Computed values

r2SCAN run on Yb₂Sn (#194) finished: vibrational free energy (50 K) = 13 meV/atom, vibrational free energy (100 K) = 4 meV/atom, vibrational free energy (200 K) = -30 meV/atom, vibrational free energy (298 K) = -77 meV/atom, vibrational free energy (600 K) = -264 meV/atom, vibrational free energy (1000 K) = -572 meV/atom
r2SCAN+rVV10 run on Na₈UO₆ (#148) finished: vibrational free energy (50 K) = 47 meV/atom, vibrational free energy (100 K) = 45 meV/atom, vibrational free energy (200 K) = 34 meV/atom, vibrational free energy (298 K) = 12 meV/atom, vibrational free energy (600 K) = -92 meV/atom, vibrational free energy (1000 K) = -289 meV/atom
r2SCAN run on Rb₂HgO₂ (#139) finished: vibrational free energy (50 K) = 32 meV/atom, vibrational free energy (100 K) = 26 meV/atom, vibrational free energy (200 K) = 0.0 meV/atom, vibrational free energy (298 K) = -36 meV/atom, vibrational free energy (600 K) = -188 meV/atom, vibrational free energy (1000 K) = -447 meV/atom
r2SCAN run on Y₆Pt₁₃Ga₄ (#229) finished: vibrational free energy (50 K) = 22 meV/atom, vibrational free energy (100 K) = 17 meV/atom, vibrational free energy (200 K) = -8 meV/atom, vibrational free energy (298 K) = -45 meV/atom, vibrational free energy (600 K) = -201 meV/atom, vibrational free energy (1000 K) = -468 meV/atom